Simulation summary

[PET-OMAD-S (machine-learned potential)] monoclinic In4PN2Sb (space group Pm, monoclinic): K_0 = 78 GPa
[HSE] tetragonal Mg2Lu2Zr (space group I4/mmm, tetragonal): atomic volume = 25.8 A^3/atom